* C2CaEuO6 [R-3]: r2SCAN+U, with Eu²⁺ and U = 5 eV lowest empty 4f level in r2SCAN+U 12.7 eV, r2SCAN+U energy of the highest occupied 4f state 2.0 eV
* BeCl4Eu [I4_1/a]: r2SCAN+U, with Eu²⁺ and U = 5 eV lowest empty 4f level in r2SCAN+U 11.7 eV, r2SCAN+U energy of the highest occupied 4f state 1.2 eV
* Eu2HIF2 [P-3m1]: r2SCAN+U, with Eu²⁺ and U = 5 eV lowest empty 4f level in r2SCAN+U 11.6 eV, r2SCAN+U energy of the highest occupied 4f state 0.9 eV
* B2EuF2O3 [P321]: r2SCAN+U, with Eu²⁺ and U = 5 eV lowest empty 4f level in r2SCAN+U 13.4 eV, r2SCAN+U energy of the highest occupied 4f state 2.7 eV